Computed values

Nb$_{4}$Zr$_{3}$N$_{7}$ (R$\bar{3}$m, No. 166), under 6 GPa by r2SCAN -> volume 11.1 Å³ per atom